First-principles data

crystal; space group; case; theory; remark; result
Ba + Ir system (two neutral atoms in free space); -; spin treatment: unrestricted, state: lowest found; scalar-relativistic r²SCAN; spin-contaminated, so the true ground state's may differ; net number of unpaired spins (0.9 Å apart) 1
amorphous InGaZnO_x (In/Ga/Zn molar ratio 4/2/3); -; "O atom (bonded to 4 In; 3.86 Å from the defect) at an O vacancy (charge +2; the missing O was bonded to 1 In, 2 Ga and 1 Zn; nearest metals In at 2.2 Å, Ga at 2.2 Å, Ga at 2.4 Å, Zn at 3.1 Å and Ga at 3.2 Å)"; LAK on r²SCAN geometries; "such values missed their lab check; a learned potential made the glass; the structure isn't a minimum in HSE06"; quadrupole coupling C_Q of ¹⁷O 1.84 MHz
diamond-cubic germanium; Fd-3m; complex formed by substitutional nitrogen and an interstitial oxygen atom, +1 charge state, lattice parameters fixed at experimental values; DFT-r2SCAN; -; "Bader charge of Ge (one atom 1.4 Å from the defect's centre) 0.96 e; Bader charge of Ge (mean over 2 atoms 2.4 Å from the defect's centre) 0.38 e; Bader charge of Ge (one atom 3.1 Å from the defect's centre) 0.54 e; Bader charge of Ge (one atom 3.3 Å from the defect's centre) 0.39 e; Bader charge of Ge (mean over 4 atoms 3.5 Å from the defect's centre) 0.00 e; Bader charge of Ge (mean over 2 atoms 4.0 Å from the defect's centre) 0.00 e"
amorphous Ga-Zn oxide (Ga:Zn = 5:1); -; "O atom (neighbours Ga at 1.88 Å (which has 4 O), Zn at 2.08 Å (4 O), Ga at 2.10 Å (4 O), Ga at 2.15 Å (6 O); 2.76 Å from the defect) at an O vacancy (charge +1; the missing O was bonded to 3 Ga and 1 Zn; nearest metals Ga at 1.6 Å, Ga at 1.9 Å, Zn at 2.6 Å, Ga at 2.8 Å and Ga at 3.6 Å)"; DFT-r2SCAN; "a learned potential made the glass; this form is never the stable one in HSE06"; "net s spin on the atom (in its PAW sphere) 0.004 electrons; net p spin on the atom (in its PAW sphere) 0.050 electrons"
aluminum phosphide (AlP); F-43m; Mg on Al's site at the intrinsic stacking fault on (111), q = -1, with respect to the same defect in the bulk on the polar fault's low-energy side; r²SCAN (VASP); "not checked against measurements; uncertain by about 0.005 eV from the potential step across the fault"; "site energy (0.4 Å from the fault's middle towards the cation face, in hexagonal stacking) -0.015 eV; site energy (2.8 Å from the fault's middle towards the anion face, in hexagonal stacking) -0.019 eV; site energy (3.6 Å from the fault's middle towards the cation face, in cubic stacking) 0.035 eV; site energy (5.9 Å from the fault's middle towards the anion face, in cubic stacking) -0.003 eV; site energy (9.9 Å from the fault's middle towards the cation face, in cubic stacking) 0.068 eV"
NHCH2CH2N adsorbed on Al/Ni-terminated NiAl(110); -; -; r²SCAN+rVV10//rev-vdW-DF2; the same calculation in rev-vdW-DF2 missed its lab check; formation energy (against NH3(g), CH4(g) and H2(g)) 1.79 eV
MFM capacitor at 0 V (ferroelectric: tetragonal P4mm BaTiO3 (001), both electrodes: Pd (001)); -; 16 cation planes thick, ending in TiO2 below and BaO above, fcc Pd strained to fit the film, abrupt single-domain model, polarized toward the top interface, reached by spontaneous reversal from the opposite polarity, planes counted from the interface that the polarization points away from; r²SCAN+rVV10; not checked against measurements; "density of states at the Fermi level in cation plane 1 0.097 per eV per cation; density of states at the Fermi level in cation plane 2 0.010 per eV per cation; density of states at the Fermi level in cation plane 3 0.0055 per eV per cation; density of states at the Fermi level in cation plane 4 0.00022 per eV per cation; density of states at the Fermi level in cation plane 5 0.00018 per eV per cation; density of states at the Fermi level in cation plane 6 3.7e-06 per eV per cation"
the reaction SiHCl* → SiH* + Cl* on Si-terminated tetragonal MoSi2(112); -; -; rev-vdW-DF2; "not checked against measurements; the surface itself rearranges"; reaction energy (each species adsorbed separately) -0.33 eV
gaseous bismuth trichloride (BiCl3); -; "Cl atom (bonded to Bi; one of 3 alike), isolated-molecule calculation"; RPBE ΔSCF on r²SCAN+rVV10 geometries; its lab check passed, but lacked some of these elements; "core-level Cl 2p3/2 binding energy (from the vacuum level, calibrated to one measured line) 205.30 eV; core-level Cl 2p3/2 binding-energy shift (relative to Cl bonded to H in gaseous HCl) -2.09 eV"
wurtzite Al0.67Sc0.33N alloyed with Gd at 2.08% of the cation sites; -; unstressed, one Al31Sc16GdN48 SQS, +P to −P along the lowest unconstrained path located, 48 f.u. switched; HSE06 on r²SCAN+rVV10 geometries; not checked against measurements; switching barrier 61.2 meV per formula unit
oxygen vacancy in a metal-insulator-metal structure with amorphous SiO2 and Pt(111) electrodes; -; interface #1, 1.5 Å from the electrode's outermost atomic layer, first shell of 2 Pt and 1 Si, 9.9×10¹³/cm²; LAK; "one site in one model; includes a wider rearrangement of the stack; run without spin; only its sign was checked against measurements"; shift of the electron barrier (positive if the effective work function rises) 0.06 eV
fcc Cu(111) / δ-Ni2Si(010) junction; -; bottom-to-top order, 20:3 surface-cell match, maximum strain 2.3%, 1° twist between close-packed rows of successive crystals; LAK + Landauer transport; "the same calculation in r2SCAN missed its lab check on sharp joins of pure metals; an idealized interface; may not be converged"; "specific resistance 0.982 fΩ m²; mean electron reflection probability (incident from the lower Cu) 61.0 %; mean electron reflection probability (incident from the upper Ni2Si) 24.4 %; Landauer conductance per area 0.4353 ×10¹⁵ S/m²"
loss of H⁺ from the neutral complex [PdCl2(H2O)2] to give [PdCl2(OH)(H2O)]⁻ in water; -; -; r²SCAN-D4/SMD//B3LYP-D4 with no outer waters and a literature proton hydration energy; "the same calculation in ωB97M-V/SMD missed its lab check; the method's mean absolute error on like measurements is 4.0 log units"; pKa at 25 °C 5.6
C on Si's site near the interface of nitrided SiO2 on 4H-SiC(11-20); -; 0.9 Å into the 4H-SiC from interface 2, at a site bonded to 1 C + 2 N + 1 O; DFT-HSE06; "one site in one model; one charge is only metastable; this method missed its lab check"; "transition level above valence band of amorphous SiO2 (-1/-2) 6.42 eV; transition level below conduction band of amorphous SiO2 (-1/-2) 1.05 eV"
S-substitutional Co in freestanding ML 2H-MoS2; -; -; rev-vdW-DF2; not checked against measurements; formation energy when neutral (from hcp Co and α-S) 4.11 eV
elementary step CH3CC* + * → CH2CC* + H* on RuAl(100) with Al termination; -; -; harmonic transition-state theory on r²SCAN+rVV10//rev-vdW-DF2; the same calculation in rev-vdW-DF2 missed its lab check on barriers; "log10 of the forward rate constant in s⁻¹ (200 °C) -3.7; log10 of the forward rate constant in s⁻¹ (300 °C) -0.9; log10 of the forward rate constant in s⁻¹ (400 °C) 1.0; log10 of the backward rate constant in s⁻¹ (300 °C, per site at unit coverages) 3.3"